Q: What does r2SCAN+rVV10 with HSE06 band edges give for Ga-site As (As$_{\mathrm{Ga}}$) in GaSb (remark: an unsure finite-size correction; unreliable, as a larger cell changes the relaxation energy greatly)?
A: The reorganization energy for electron capture by the q = +1 defect is 0.12 eV.

Q: What does harmonic transition-state theory on RPBE//rev-vdW-DF2 give for the reaction N2H4* → 2 NH2* on Ir(111) precovered with 1.2 (EtCp) per nm² (1.61 nm² cell)?
A: The 200 °C forward rate constant, log10(k/s⁻¹) is 8.3, the 300 °C forward rate constant, log10(k/s⁻¹) is 8.9, the 400 °C forward rate constant, log10(k/s⁻¹) is 9.4 and the log10 of the site-normalized backward rate constant in s⁻¹ at unit coverages, 300 °C is 2.3.

Q: What does DD-PBE0 + transition-state theory with r2SCAN prefactors give for hydrogen interstitial (H_i) in a-In-Ga-Mg-O with In:Ga:Mg = 1:1:1 (realization no. 1 of the 154-atom cell) (remark: a learned potential made the glass; the activation energy is too high, to judge by measurements on In-Ga-Zn oxides; corrected for the glass's own relaxation)?
A: The log10 D (cm²/s) at 100 °C, q = +1 is -19.8, the log10 D (cm²/s) at 200 °C, q = +1 is -15.7, the log10 D (cm²/s) at 300 °C, q = +1 is -13.0 and the log10 D (cm²/s) at 400 °C, q = +1 is -11.2.

Task: estimate the HSE06 result for Cl_i defect in amorphous In-Ga oxide, cation ratio In:Ga = 2:1 (remark: a learned potential made the glass; not checked against measurements; a lower hop is often missed; one hop doesn't show how mobile it is; the sites that gave a value needn't be typical).
Answer: σ over sites of the minimum single-hop migration barrier, Cl at q = -1 0.35 eV

Task: estimate the rev-vdW-DF2 result for atomic I adsorbed on Si-terminated MnP-type RhSi(011) (axes b < a < c) precovered with 8.8 I per nm² (1.58 nm² cell) (remark: this method missed its lab check on clean surfaces; the layer rearranges into a higher form than its reference, and a lower one may exist).
Answer: binding energy to the surface (negative if bound) -1.19 eV and E$_{ads}$ − E$_{ads}$(clean surface), positive if weaker 1.38 eV

Task: estimate the binary-encounter-Bethe (BEB) theory on G0W0 levels//ωB97X-D3(BJ) result for gaseous Mo(CO)2(NH3) (name: amminedicarbonylmolybdenum) (remark: not checked against measurements; a ground state's spin is unsure).
Answer: electron-impact total ionization cross section (TICS) at 50 eV 17.9 Å², electron-impact total ionization cross section (TICS) at 70 eV 18.7 Å², electron-impact total ionization cross section (TICS) at 100 eV 18.2 Å², electron-impact total ionization cross section (TICS) at 200 eV 14.6 Å², electron-impact total ionization cross section (TICS) at 500 eV 8.66 Å² and electron-impact total ionization cross section (TICS) at 1000 eV 5.28 Å²

Task: estimate the rev-vdW-DF2 result for a single Nb atom adsorbed on Si(111) with a monolayer of H (one atop each top-layer Si atom) (any adsorbate–surface reaction included) (remark: the same calculation in r2SCAN+rVV10 missed its lab check; it reacts with the surface, and a lower structure may well be missing; the program warned about an electronic state).
Answer: adatom binding energy E$_{b}$, free-atom reference (positive = bound) 4.34 eV

Task: estimate the PBEsol result for the band of the bend of OH bonded to Si (mixed with the Si-O stretch of OH bonded to Si; motion of the slab's own bonds; 6 modes per cell) at the reacting site after the step O-SiMe3* + WF6 → O-WF5* + SiMe3F (earlier: SiMe3(NMe2) binds at O-H and loses NMe2 as HNMe2) on α-cristobalite SiO$_{2}$(101) surface with 4.9 single silanol groups per nm² (1.6 nm² per periodic cell) (remark: not checked against measurements; the product may have lower forms).
Answer: infrared intensity per cell for polarization perpendicular to the surface 290 km/mol